Simulation summary

GGA-PBEsol predicts that the (100) surface of NaPdTl2F6 (I4/mmm) (11.9 Å film) has a density of states within about 0.2 eV of the Fermi level of 0.502 states/eV per atom.

r²SCAN gives a neutral hydrogen interstitial (H_i) in InGa2P3 (No. 156) (supercell size: 36 atoms) (remark: doubtful) a net spin moment of the cell of 0.251 μB and a largest spin moment on one atom of 0.044 μB.

GAM predicts that YLuO3(10-11) surface (No. 148) (film 9.3 angstroms in thickness) has a calculated band gap of 2.71 eV.

HSE predicts that ordered Nb2BSn0.5Ge0.5 (No. 187) (remark: doubtful: it includes the strain energy of another functional's geometry) has a formation energy of -0.59 eV/atom.

GGA-PBEsol gives La4Pt2Pd2As3P (Imm2) an energy of mixing from La2PtPdP2 and La2PtPdAs2 in the P-6m2 structure of 6.268 meV/atom.

r²SCAN predicts that silicon replacing gallium (SiGa) (next to 6 Mg and 3 Sc) in MgScGa (No. 157) (sublattice concentration 1/9) has a density of states within about 0.4 eV of the Fermi level of 0.490 states/eV per atom.

GGA-PBEsol predicts that ordered Sc0.4In0.4Ga0.2N (No. 71) has a lowest optical phonon at the zone centre (negative if imaginary) of -79.35 cm⁻¹.

GGA-PBEsol predicts that W substituting for Nb (site 1 of 3) in Ta5Nb3C4 (Cm) (11.1% W) has a density of states within about 0.4 eV of the Fermi level of 0.340 states/eV per atom.